Within HSE, rhombohedral Ge4 S1 Se4 Sn1 in R3m is found to have a computed smallest direct gap of 0.654 eV. trigonal Bi1 In4 N2 P1 in P3m1 was studied in HSE, where its lowest optical phonon at the zone centre (negative if imaginary) equals 13.52 cm⁻¹.